First-principles data

When an NbOI2-type monolayer of HfOF2 (relaxed from a polar start) is calculated with HSE06 on r2SCAN+rVV10 geometries (remark: not checked against measurements; it has no polar well; another form is lower than the polar one), the valence band maximum relative to the vacuum above (at Γ) is -7.803 eV and the conduction band minimum relative to the vacuum above (at Γ) is -2.529 eV.
When bilayer PbCl2 in the CdI2 structure, parallel, AbC AbC stacked (sites lettered from the bottom, anions in capitals) is calculated with LDA (remark: not checked against measurements), the valence band maximum relative to the vacuum above is -7.192 eV and the conduction band minimum relative to the vacuum above is -4.606 eV.
When a bilayer of H-WSTe (Te-W-S from the bottom) on H-WSTe (S-W-Te from the bottom) in AbA BaB stacking (sites lettered from the bottom, anions in capitals) is calculated with LDA (remark: not checked against measurements), the valence band maximum relative to the vacuum above is -5.938 eV and the conduction band minimum relative to the vacuum above is -4.887 eV.
We ran LDA on a bilayer of GaSe-type GaInSe2 (Se-In-Ga-Se from the bottom) on GaSe-type GaInSe2 (Se-Ga-In-Se from the bottom) in AbbA BaaB stacking (sites lettered from the bottom, anions in capitals) (remark: not checked against measurements) and found that its valence band maximum relative to the vacuum above is -5.613 eV and its conduction band minimum relative to the vacuum above is -4.514 eV.
When an AbbA BaaB bilayer of GaSe-type Ga2SSe with an S/S interface, atomic planes Se-Ga-Ga-S-S-Ga-Ga-Se from the bottom (sites lettered from the bottom, anions in capitals) is calculated with LDA (remark: not checked against measurements), the valence band maximum relative to the vacuum above is -5.756 eV and the conduction band minimum relative to the vacuum above is -3.925 eV.
We ran HSE06 on r2SCAN+rVV10 geometries on a bilayer of WSiGeN4 (N-Si-N-W-N-Ge-N from the bottom) on WSi2N4 in AbBcBbA BaAcAaB stacking (sites lettered from the bottom, anions in capitals, strained to a common lattice) (remark: not checked against measurements) and found that its valence band maximum relative to the vacuum above (at Γ) is -5.958 eV, its share of the valence band maximum on layer 1 from the bottom is 34 %, its share of the valence band maximum on layer 2 from the bottom is 66 %, its conduction band minimum relative to the vacuum above (at K) is -3.534 eV, its share of the conduction band minimum on layer 1 from the bottom is 0.00 % and its share of the conduction band minimum on layer 2 from the bottom is 100 %.
When a bilayer of MoSiGeN4 (N-Ge-N-Mo-N-Si-N from the bottom) on MoSi2N4 in AbBcBbA BaAcAaB stacking (sites lettered from the bottom, anions in capitals, strained to a common lattice) is calculated with HSE06 on r2SCAN+rVV10 geometries (remark: not checked against measurements), the valence band maximum relative to the vacuum above (at Γ) is -5.120 eV, the share of the valence band maximum on layer 1 from the bottom is 98 %, the share of the valence band maximum on layer 2 from the bottom is 2 %, the conduction band minimum relative to the vacuum above (at K) is -3.626 eV, the share of the conduction band minimum on layer 1 from the bottom is 0.00 % and the share of the conduction band minimum on layer 2 from the bottom is 100 %.
When a stack of 6 WS2 monolayers in AbA BcB AbA CaC BcB CaC order (sites lettered from the bottom, anions in capitals) is calculated with rev-vdW-DF2 (remark: not checked against measurements), the valence band maximum relative to the vacuum above is -5.285 eV and the conduction band minimum relative to the vacuum above is -4.278 eV.
When an NbOI2-type monolayer of TaOClBr (Cl and Br on alternate bridges, with the metals paired across Cl) (relaxed from a polar start) is calculated with HSE06 on r2SCAN+rVV10 geometries (remark: not checked against measurements; it has no polar well; another form is lower than the polar one), the valence band maximum relative to the vacuum above (at 0.33 of the way from X to S) is -6.347 eV and the conduction band minimum relative to the vacuum above (at Y) is -4.475 eV.
We ran HSE06 on r2SCAN+rVV10 geometries on a bilayer of GaSe-type Ga2SSe (Se-Ga-Ga-S from the bottom) on SnS2 in AbC AbbA stacking (sites lettered from the bottom, anions in capitals, strained to a common lattice) (remark: not checked against measurements) and found that its valence band maximum relative to the vacuum above (at 0.24 of the way from Γ to K) is -6.584 eV, its share of the valence band maximum on layer 1 from the bottom is 7 %, its share of the valence band maximum on layer 2 from the bottom is 93 %, its conduction band minimum relative to the vacuum above (at M) is -5.147 eV, its share of the conduction band minimum on layer 1 from the bottom is 98 % and its share of the conduction band minimum on layer 2 from the bottom is 2 %.
We ran LDA on the AbC AbC stacking configuration of the parallel MgBr2-on-HfSe2 bilayer (sites lettered from the bottom, anions in capitals, strained to a common lattice) (remark: not checked against measurements) and found that its valence band maximum relative to the vacuum above is -5.500 eV and its conduction band minimum relative to the vacuum above is -5.104 eV.
When a bilayer of HfSSe (S-Hf-Se from the bottom) on HfSe2 in AbC AbC stacking (sites lettered from the bottom, anions in capitals, strained to a common lattice) is calculated with rev-vdW-DF2 (remark: not checked against measurements), the valence band maximum relative to the vacuum above is -5.593 eV and the conduction band minimum relative to the vacuum above is -5.243 eV.